Calculated properties

ZrTiAs2Te2 (Imm2) | r2SCAN meta-GGA | density of states within about 0.4 eV of the Fermi level 0.209 states/eV per atom
WTa₃Ca₃N₇Cl (#8), middle pair | GGA-PBEsol | density of states within about 0.4 eV of the Fermi level 0.273 states/eV per atom
Al₆NiCu₃Pt₆ (#107) | vdW-DF-C09 | density of states within about 0.4 eV of the Fermi level 0.380 states/eV per atom
211 MAX phase AlTa₂C, (112̄0) face, 7.7 Å thick | GGA-PBEsol | surface energy 3.14 J/m2
FeGe₂, (100) surface slab, thickness ~9 Å, Pb replacing the outermost Ge atoms | HISS | computed band gap 0.00 eV
GeSi₂ (#69), neutral vacancy on the germanium sublattice (next to 2 Ge and 2 Si), supercell size: 60 atoms, chemical potential limit: Si-rich | GGA-PBEsol | defect formation energy 2.85 eV
Sc₂YTe₄ (#12), (001) face, 12.8 Å thick | HSE06 hybrid DFT | density of states within about 0.2 eV of the Fermi level 0.443 states/eV per atom
Ni3Fe (P63/mmc), (0001) surface, 8.0 Å film | r2SCAN meta-GGA | work function 5.09 eV
Ni₃Co₂RuTa₂ (#38) | SevenNet-l3i5 (machine-learned potential) | transverse speed of sound in a polycrystal 2.266 km/s | elastic Debye temperature 325.3 K
Al₆FeSi₂ (#189) | r2SCAN meta-GGA | energy of formation -0.01 eV/atom
ZnCd₅Te₆ (#146), substitutional selenium on the tellurium site (site 3 of 4), substitution level 1/12 | PBEsol+D3(BJ) (remark: doubtful: it includes the strain energy of another functional's geometry) | substitution energy -0.55 eV
Ga₃B₁₅P₁₇O (#157) | LAK | density of states within about 0.4 eV of the Fermi level 0.044 states/eV per atom
YB4 (P4/mbm), (101) surface, 5.2 Å film | GGA-PBEsol | density of states within about 0.2 eV of the Fermi level 0.303 states/eV per atom
AgHS (Aem2) | MGGAC | computed smallest direct gap 2.819 eV
Bi₂SnPd₆ (#8), substitutional germanium on the tin site, substitution level 1/4 | GGA-PBEsol | density of states within about 0.4 eV of the Fermi level 0.399 states/eV per atom
FePdNi2N (P4/mmm), Al substituting for Fe, 1 in 6 | r2SCAN meta-GGA | substitution energy -1.20 eV